Calculated properties

Compound, Symmetry, Case, Method, Remark, Result, experiment
"vdW heterobilayer (top layer SnS2, bottom layer GaSe, parallel alignment, AbbA BcA stacking)", -, "sites labeled bottom to top, uppercase for anions and lowercase for cations, strained to the same lattice parameter", r²SCAN+rVV10, not checked against measurements, calculated electronic band gap 0.89 eV, -
Pca2_1 ZrO2:Y with 6.25% Y on the cation sublattice and 1.56% compensating plus 1.56% uncompensated V_O on the O sublattice, -, "cell relaxed to zero stress, single Zr30Y2O62 SQS, all units switched together through Pbcm, oxygen penetrating the cation planes", HSE06 on r²SCAN+rVV10 geometries, -, calculated electronic band gap (at the transition state) 1.62 eV, -
boron-doped wurtzite AlN (16.7% of cation sites) with dopants filling consecutive basal planes in turn, -, "no applied stress, Al40B8N48 supercell, polarity inversion in 48 f.u. via the lowest-energy unconstrained route found", HSE06 on r²SCAN+rVV10 geometries, -, calculated electronic band gap (at the transition state) 4.71 eV, -
P21/c monoclinic phase of HfO2 with Be dopants at 3.12% of cation sites and charge-neutralizing O vacancies at 1.56% of sites, -, "in-plane lattice fixed to the polar phase's (001) plane at +2% biaxial strain, most stable orientation of this phase, one Hf31BeO63 special quasirandom structure", PBEsol, not checked against measurements, calculated electronic band gap (counting any defect levels) 3.83 eV, -
nonpolar orthorhombic Pbcn HfO2 co-doped with 12.5% La on the cation sublattice and 6.25% F on the anion sublattice, -, "stress-free, Hf28La4O60F4 SQS supercell, one configuration", PBEsol, not checked against measurements, calculated electronic band gap (counting any defect levels) 4.66 eV, -
"rs-MgO (16-f.u. supercell, 2 Mg replaced with Be)", -, "single SQS, (111) film coherently strained to NbN, space group P1", DD-PBE0 on r²SCAN+rVV10 geometries, not checked against measurements, calculated electronic band gap 6.68 eV, -
Mo-doped polar orthorhombic (Pca2_1) ZrO2 with Mo on 12.5% of the cation sites and compensating vacancies on 6.25% of the cation sites, -, "zero stress, one Zr26Mo4O64 SQS supercell, best unconstrained minimum-energy path found for switching 32 f.u.", HSE06 on r²SCAN+rVV10 geometries, -, calculated electronic band gap (at the transition state) 3.62 eV, -
"Ti-doped m-HfO2 (P21/c), 6.25 cat% Ti", -, "in-plane lattice fixed to the polar phase's (001) plane at -2% biaxial strain, most stable orientation of this phase, one Hf30Ti2O64 special quasirandom structure", r2SCAN, not checked against measurements, calculated electronic band gap (counting any defect levels) 3.48 eV, -
t-phase (P42/nmc) Hf0.5Zr0.5O2 with Al and Ce dopants on 6.25% and 3.12% of the cation sites and compensating vacancies on 1.56% of the O sublattice, -, "stress-free, Zr15Hf14Al2CeO63 SQS supercell, one configuration", LDA, "not checked against measurements; the tetragonal cell is distorted, and is tetragonal only on average", calculated electronic band gap (counting any defect levels) 2.21 eV, -
non-polar orthorhombic (Pbcn) HfO2 with Ti on 12.5% of the cation sites, -, "stress-free, one quasi-random Hf28Ti4O64 cell", PBEsol, not checked against measurements, calculated electronic band gap (counting any defect levels) 3.36 eV, -
polar orthorhombic (Pca21) ZrO2, -, "pinned to the (111) surface mesh of the polar phase at -3% biaxial strain, own lowest-energy film orientation", PBEsol, not checked against measurements, calculated electronic band gap 3.92 eV, -
"FE o-phase ZrO2 (Pca2_1) containing substitutional La (12.5% of cations, filling adjacent bc cation planes in turn) and compensating O vacancies (3.12% of O sites)", -, "Zr28La4O62 cell at zero stress, coherent polarization reversal along the Pbcm pathway, O ions moving across the cation planes", HSE06 on r²SCAN+rVV10 geometries, a more distorted form of the stress-free polar phase is lower; includes an atom's hop to another site, calculated electronic band gap (at the transition state) 4.59 eV, -
polar o-ZrO2 with 6.25% of the cations replaced by Ti, -, "(111) film, equibiaxial strain +1%, one SQS realization, cell contents Zr30Ti2O64", HSE06 on r²SCAN+rVV10 geometries, not checked against measurements, calculated electronic band gap (counting any defect levels) 4.70 eV, -
Zn-Hf co-doped wurtzite GaN with 4.17% Zn and 4.17% Hf on the cation sites, -, "stress-free, Ga44Zn2Hf2N48 SQS supercell, one configuration", HSE06, this method missed its lab check, calculated electronic band gap (counting any defect levels) 3.08 eV, -
ruthenium(III) iodide, Pmmn, -, optB88-vdW//rev-vdW-DF2, on a k-mesh that can miss the band edges, calculated electronic band gap 0.09 eV, -
nonpolar orthorhombic Pbcn Hf0.5Zr0.5O2 co-doped with 6.25% V on the cation sublattice and 3.12% N on the anion sublattice, -, "stress-free, Hf15Zr15V2O62N2 SQS supercell, one configuration", r2SCAN, not checked against measurements, calculated electronic band gap (counting any defect levels) 2.67 eV, -
wz-GaN with a cation-site Sb concentration of 33.3%, -, "stress-free, Ga32Sb16N48 SQS supercell, one configuration", HSE06, this method missed its lab check, calculated electronic band gap (counting any defect levels) 1.15 eV, -
alpha-aluminum oxide, R-3c, -, RPBE//rev-vdW-DF2, on a k-mesh that can miss the band edges, calculated electronic band gap 6.10 eV, band gap = 9.0 eV (sapphire)
P21/c monoclinic phase of HfO2 with Ca dopants at 3.12% of cation sites and charge-neutralizing O vacancies at 1.56% of sites, -, "in-plane lattice fixed to the polar phase's (111) plane at +3% biaxial strain, most stable orientation of this phase, one Hf31CaO63 special quasirandom structure", HSE06 on r²SCAN+rVV10 geometries, not checked against measurements, calculated electronic band gap (counting any defect levels) 5.28 eV, -
Ruddlesden-Popper Sr2TiO4 supercell (4 f.u.) containing 1 La on the Sr sublattice and 1 Sc on the Ti sublattice, -, "energetically preferred among sampled configurations, mechanically free, P1 structure", DD-PBE0 on r²SCAN+rVV10 geometries, not checked against measurements, calculated electronic band gap 3.75 eV, -
Ge-doped rutile TiO2 (1 Ge replacing Ti in 8 formula units), -, "P1 phase, epitaxially strained in the (101) plane to match SnO2", DD-PBE0 on r²SCAN+rVV10 geometries, not checked against measurements, calculated electronic band gap 3.53 eV, -
wurtzite-type Ga0.75Sc0.25N containing O at 6.25% of anion sites and charge-balancing cation vacancies at 2.08% of cation sites, -, "zero stress, one Ga35Sc12N45O3 SQS supercell, best unconstrained minimum-energy path found for switching 48 f.u.", HSE06 on r²SCAN+rVV10 geometries, -, calculated electronic band gap (at the transition state) 3.03 eV, -
antipolar orthorhombic Pbca HfO2, -, "pinned to the (001) surface mesh of the polar phase at -1% biaxial strain, own lowest-energy film orientation", HSE06 on r²SCAN+rVV10 geometries, not checked against measurements, calculated electronic band gap 6.08 eV, -
rutile TiO2, -, "(111) film clamped to the lattice of SnO2, space group Cc", HSE06 on r²SCAN+rVV10 geometries, not checked against measurements, calculated electronic band gap 3.71 eV, -
Hf-doped rutile TiO2 (2 Hf replacing Ti in 8 formula units), -, "P1, one SQS, σ_ij = 0", HSE06 on r²SCAN+rVV10 geometries, not checked against measurements, calculated electronic band gap 3.73 eV, -
MoSSe/WSe2 heterobilayer with AbA BcB stacking (top layer S-Mo-Se from the bottom up), -, "sites labeled bottom to top, uppercase for anions and lowercase for cations, strained to the same lattice parameter", rev-vdW-DF2, not checked against measurements, calculated electronic band gap 0.74 eV, -
polar orthorhombic (Pca21) Hf0.5Zr0.5O2 with Ge on 6.25% of the cation sites, -, "stress-free, one quasi-random Hf15Zr15Ge2O64 cell, uniform polarization reversal with the polar and spacer layers swapping roles", HSE06 on r²SCAN+rVV10 geometries, another path to the same state is lower, calculated electronic band gap (at the transition state) 5.84 eV, -
"rs-MgO (16-f.u. supercell, 1 Mg replaced with Be)", -, Cm-symmetry film with -2% equibiaxial strain in the (001) plane, PBEsol, not checked against measurements, calculated electronic band gap 4.78 eV, -
P21/c monoclinic phase of ZrO2 with Sr dopants at 9.38% of cation sites and charge-neutralizing O vacancies at 4.69% of sites, -, "stress-free, Zr29Sr3O61 SQS supercell, one configuration", HSE06, not checked against measurements, calculated electronic band gap (counting any defect levels) 5.17 eV, -
layered hexagonal (held flat) AlN with Lu on 8.33% of the cation sites, -, "stress-free, one quasi-random Al44Lu4N48 cell", r²SCAN+rVV10, the same calculation in HSE06 missed its lab check, calculated electronic band gap (counting any defect levels) 3.48 eV, -
"Ce-doped m-HfO2 (P21/c), 6.25 cat% Ce", -, "in-plane lattice fixed to the polar phase's (111) plane at +2% biaxial strain, most stable orientation of this phase, one Hf30Ce2O64 special quasirandom structure", PBEsol, not checked against measurements, calculated electronic band gap (counting any defect levels) 2.29 eV, -
perovskite-type SrTiO3 in which calcium replaces 4 of the strontium atoms in 8 formula units, -, "one quasi-random cell, (001) film at -2% biaxial strain, space group P42mc", DD-PBE0 on r²SCAN+rVV10 geometries, not checked against measurements; for one orientation of the dopants, calculated electronic band gap 3.77 eV, -